Simulation summary

At the OFR2 level, a neutral missing In atom (VIn) (site 2 of 3) in Rh5In7 [I4mm, #107] (36-atom supercell) shows a density of states within about 0.4 eV of the Fermi level of 0.609 states/eV per atom.

According to GGA-PBEsol, W substituting for V in VCrB2 [Amm2] (1 in 7) has a density of states within about 0.4 eV of the Fermi level of 0.544 states/eV per atom.

According to HSE, Ti substituting for Hf in VHf2TaC4 [R-3m] (1 in 8) has a density of states within about 0.4 eV of the Fermi level of 0.255 states/eV per atom.

According to GGA-PBEsol, an Ir-for-Co substitution (IrCo) in SrCo2PAs [I4mm, #107] (1-in-10 replacement) has a density of states within about 0.4 eV of the Fermi level of 0.706 states/eV per atom, a spin polarisation near the Fermi level of 12.38 %, a net spin moment of the cell of 2.755 μB and a largest spin moment on one atom of 0.400 μB.

At the HSE level, a Pt-for-Ni substitution (PtNi) (site 4 of 4) in Ni9GeSb2 [P4/mmm, #123] (Pt doping level: 11.1%) shows a density of states within about 0.4 eV of the Fermi level of 0.417 states/eV per atom.

At the r²SCAN level, a Ba-for-Gd substitution (BaGd) (18-fold site) in Gd2Ni12As7 [P-6, #174] (1-in-4 replacement) shows a density of states within about 0.4 eV of the Fermi level of 0.574 states/eV per atom, a spin polarisation near the Fermi level of -2.40 %, a net spin moment of the cell of 21.54 μB and a largest spin moment on one atom of 7.114 μB.

According to DFT-LDA, a neutral H interstitial in Sn5Si2Ge7 [R3m] (42-atom cell) has a density of states within about 0.4 eV of the Fermi level of 0.165 states/eV per atom.

According to GGA-PBEsol, a neutral missing Si atom (VSi) in LaPd2Al4Si [P4/nmm, #129] (32-atom supercell) has a density of states within about 0.4 eV of the Fermi level of 0.392 states/eV per atom.

At the MS1 level, a neutral missing Zr atom (VZr) in Hf2Zr2TaS10 [P-3m1, #164] (45-atom supercell) shows a density of states within about 0.4 eV of the Fermi level of 0.359 states/eV per atom.

According to r²SCAN, a W-for-Mo substitution (WMo) (next to 8 Mo and 4 Ni) in Mo9PtNiCu [P4mm, #99] (1-in-36 replacement) has a density of states within about 0.4 eV of the Fermi level of 0.730 states/eV per atom.

At the r²SCAN level, a Ti-for-Ni substitution (TiNi) in CuAl2-type Ta2Ni [I4/mcm, #140] (1-in-8 replacement) shows a density of states within about 0.4 eV of the Fermi level of 0.872 states/eV per atom.

At the PBEsol+SOC level, O substituting for N (site 3 of 3) in Ti4CrN5 [R-3m] (20% O) shows a density of states within about 0.4 eV of the Fermi level of 0.473 states/eV per atom, a net spin moment of the cell of 2.772 μB, a largest spin moment on one atom of 2.496 μB and a largest orbital moment on one atom, in size of 0.025 μB.

At the GAM level, a Si-for-Bi substitution (SiBi) in LaAu9Bi2 [C2/m, #12] (1-in-6 replacement) shows a density of states within about 0.4 eV of the Fermi level of 0.716 states/eV per atom.

At the HSE level, a Cd-for-Al substitution (CdAl) (next to 6 Ag, 7 Al and 1 Y) in YAg5Al7 [C2, #5] (1-in-14 replacement) shows a density of states within about 0.4 eV of the Fermi level of 0.217 states/eV per atom.

According to GGA-PBEsol, a Nb-for-Ti substitution (NbTi) (15-fold site) in hexagonal pentatitanium trisilicide (Nb doping level: 5%) has a density of states within about 0.4 eV of the Fermi level of 0.730 states/eV per atom.

According to r²SCAN, a Ga-for-Si substitution (GaSi) (site 3 of 5) in Ge2Si5C [P3m1, #156] (Ga doping level: 20%) has a density of states within about 0.4 eV of the Fermi level of 0.147 states/eV per atom.

According to HSE12+SOC, Ta5MoIr6 [Cm, #8] (dopants close together) has a density of states within about 0.4 eV of the Fermi level of 0.515 states/eV per atom.

According to HSE12, C substituting for N in Ca2N [R-3m] (1 in 16) has a density of states within about 0.4 eV of the Fermi level of 0.210 states/eV per atom.

At the SCAN+rVV10 level, Nb4Te5S [Cm, #8] shows a density of states within about 0.4 eV of the Fermi level of 0.458 states/eV per atom.

At the MS-PBEl level, a Pt-for-Pd substitution (PtPd) (4-fold site) in Ba2YPd3Sb4 [C222, #21] (1-in-9 replacement) shows a density of states within about 0.4 eV of the Fermi level of 0.366 states/eV per atom.

According to BEEF-vdW, a neutral Cu-on-Zn antisite (CuZn) in Ti6CuZn [P4/mmm, #123] (32-atom supercell) has a density of states within about 0.4 eV of the Fermi level of 1.437 states/eV per atom.

At the HSE06+D3(BJ) level, a neutral H interstitial defect (H_i) in Ti2WMoS8 [Imm2, #44] (24-atom supercell) (remark: doubtful: the average over energy may be far from the value at the Fermi level itself, and can even change the other way) shows a density of states within about 0.4 eV of the Fermi level of 0.173 states/eV per atom.

At the r²SCAN level, a neutral Ti-on-Ir antisite (TiIr) in Ti3Ir2CuGaAl2 [Amm2, #38] (27-atom supercell) shows a density of states within about 0.4 eV of the Fermi level of 0.533 states/eV per atom.

At the GGA-PBEsol level, a neutral In vacancy (site 4 of 5) in In12SnBi3 [P4/mmm] (32-atom cell) (remark: doubtful) shows a density of states within about 0.4 eV of the Fermi level of 0.447 states/eV per atom.

At the r²SCAN level, a Pt-for-Ni substitution (PtNi) (site 1 of 3) in CoNi3CuAl5 [P4mm, #99] (1-in-12 replacement) shows a density of states within about 0.4 eV of the Fermi level of 0.354 states/eV per atom, a spin polarisation near the Fermi level of 0.70 %, a net spin moment of the cell of 2.808 μB and a largest spin moment on one atom of 0.811 μB.

At the rVV10 level, a P-for-S substitution (PS) (site 3 of 3) in TaW2S5Se [Cm, #8] (P doping level: 20%) shows a density of states within about 0.4 eV of the Fermi level of 0.564 states/eV per atom.

At the HISS level, a neutral Ag-on-In antisite (AgIn) in SrAgIn2 [Cmcm, #63] (32-atom supercell) shows a density of states within about 0.4 eV of the Fermi level of 0.320 states/eV per atom.

According to r²SCAN, a neutral In-on-Se antisite (InSe) in Zr4InC2Se [P-6m2, #187] (32-atom supercell) has a density of states within about 0.4 eV of the Fermi level of 0.278 states/eV per atom.

According to r²SCAN, Ir3InB [R-3m, #166] has a density of states within about 0.4 eV of the Fermi level of 0.382 states/eV per atom.

At the rev-vdW-DF2 level, an As-for-S substitution (AsS) (site 1 of 4) in ZrTaMo2S8 [P-6m2, #187] (1-in-32 replacement) shows a density of states within about 0.4 eV of the Fermi level of 0.334 states/eV per atom.

According to r²SCAN+SOC, Mo substituting for Rh in L12 TaRh3 [Pm-3m] (1 in 24) has a density of states within about 0.4 eV of the Fermi level of 0.587 states/eV per atom.

At the GGA-PBEsol level, a Pt-for-Fe substitution (PtFe) (next to 4 Fe and 4 Ga) in Fe3Co3Ga2 [Pmmm, #47] (Pt doping level: 16.7%) shows a density of states within about 0.4 eV of the Fermi level of 0.664 states/eV per atom, a spin polarisation near the Fermi level of -23.73 %, a net spin moment of the cell of 19.64 μB and a largest spin moment on one atom of 2.763 μB.